{"compound": "niobium disilicide", "space_group": "P6222", "system": "substitutional bismuth on the silicon site (Bi_Si)", "method": "r²SCAN", "QTAIM atomic charge q(Bi) [e]": -0.28, "atomic magnetic moment of bismuth [μ_B]": 0, "V_rel [Å³]": 13.1, "nearest Bi–Nb separation [Å]": 2.72, "nearest Bi–Si separation [Å]": 2.75}
{"compound": "molybdenum mononitride", "space_group": "Pnma", "system": "vacancy-mediated migration of bismuth, on Mo's site, paired with a vacancy of Mo, axes b < c < a", "method": "r²SCAN", "remark": "a structure wasn't relaxed in its final electronic state", "QTAIM charge of Bi in the ground-state configuration [e]": 1.49, "magnetic moment of Bi in the lowest-energy state [μ_B]": 0, "ground-state relaxation volume [Å³]": 6.8, "nearest bismuth-nitrogen separation in the lowest-energy state [Å]": 2.24, "nearest bismuth-molybdenum separation in the lowest-energy state [Å]": 2.76}